Calculated properties

| Compound | System | Method | Remark | C 1s XPS binding energy referred to the vacuum level of the surface before adsorption and calibrated to a single measured peak [eV] |
|---|---|---|---|---|
| (101)-oriented α-cristobalite SiO2 with a single-silanol surface concentration of 4.9 × 10¹⁴ cm⁻² | C atom (in C6H19AlHfN3O2; bonded to 3 H and N; one of 6 alike) of the adsorbed product of the step Al-O-H* + Hf(NMe2)4 → Al-O-Hf(NMe2)3* + HNMe2 (earlier: AlMe3 monomer binds at O-H and loses Me as CH4, then H2O replaces the grafted group's Me with OH, releasing CH4 (twice)), areal coverage of 0.61 per square nanometer | PBEsol ΔSCF on r2SCAN+rVV10 geometries | its lab check passed, but had no case like this; the product may have lower forms | 290.83 |